DFT results

- Cu2 Ni1 O3 (space group Cmmm): r2SCAN+U net moment 0.0 μB/atom
- Ni2Pd3 (space group P-3m1): r2SCAN net moment 0.6 μB/atom
- Fe3 Ir1 Y2 (space group R-3m): r2SCAN net moment 1.1 μB/atom
- Cu6 Sn1 Zn1 (space group P21/m): r2SCAN net moment 0.0 μB/atom
- C2 Mo2 Ta1 (space group Pbcn): r2SCAN net moment 0.0 μB/atom
- Ba2 Ni1 O5 Pd1 (space group P-1): r2SCAN net moment 0.0 μB/atom
- Bi1 O7 Sr4 (space group P21): r2SCAN (remark: the magnetic order is undecided) net moment 0.1 μB/atom
- Sr2YBiSe5 (space group P4/mmm): r2SCAN net moment 0.0 μB/atom
- Al1 Co7 Ni2 (space group P2/m): r2SCAN net moment 1.4 μB/atom
- Bi1 Fe1 O3 (space group R-3): HSE06 net moment 0.0 μB/atom; vs experiment: Bi1 Fe1 O3 (perovskite): saturation moment per atom = 0.01 μB (in a saturating field, 5 K, weak ferromagnetism of canted antiferromagnet, epitaxial film, SQUID magnetometry)
- Ca1 Mo1 O5 Sr1 (space group P21): r2SCAN net moment 0.0 μB/atom
- Ta2SbO7 (space group P21): r2SCAN+rVV10 net moment 0.0 μB/atom
- Cs2 Fe1 Se4 V1 (space group P4222): r2SCAN+rVV10 (remark: the magnetic order is undecided) net moment 0.0 μB/atom
- Be1 C1 N2 (space group Pbcm): r2SCAN net moment 0.0 μB/atom
- YInW2N6 (space group Pmc21): r2SCAN+rVV10 net moment 0.0 μB/atom
- As2 Ba5 C1 (space group P-1): r2SCAN (remark: the magnetic order is undecided) net moment 0.0 μB/atom
- Be3P2 (space group P63mc): r2SCAN net moment 0.0 μB/atom
- Ba2 I2 O1 (space group Ibam): r2SCAN net moment 0.0 μB/atom
- S12 Sb2 Sc2 Sn3 (space group C2/m): HSE06+D3 net moment 0.0 μB/atom
- Zr18Mo8NiSi (space group P-6m2): r2SCAN net moment 0.0 μB/atom
- Nb4Mo2AlBi (space group Pmmm): r2SCAN net moment 0.0 μB/atom
- Co1 Mg1 P4 W2 (space group Pnnm): r2SCAN+rVV10 net moment 0.0 μB/atom
- Cd1 Te4 Ti2 (space group Fd-3m): r2SCAN net moment 0.3 μB/atom
- RuWO6 (space group P21/c): r2SCAN+rVV10 (remark: the magnetic order is undecided) net moment 0.0 μB/atom
- C1 N2 O2 Y2 (space group P-3m1): r2SCAN net moment 0.0 μB/atom
- B11 O3 S9 (space group P3): r2SCAN+rVV10 net moment 0.0 μB/atom
- Cu2 Mo1 O6 (space group Pbcn): r2SCAN net moment 0.0 μB/atom
- Co1 Rh1 Si1 (space group Pnma): r2SCAN net moment 0.5 μB/atom
- O16 V13 (space group C2): r2SCAN net moment 0.0 μB/atom
- Nb2 O5 Ti1 (space group P1): r2SCAN+U (remark: the magnetic order is undecided) net moment 0.1 μB/atom
- Ir1 Mo1 O6 (space group R-3): r2SCAN+U net moment 0.0 μB/atom
- Ga2 Te3 (space group P21/c): r2SCAN net moment 0.0 μB/atom